Simulation summary

crystal & system & theory & remark & conduction band minimum below the vacuum level [eV] \\
\hline
Nb2MoS4Se2 & sheet & GGA-PBEsol & doubtful & 5.78 \\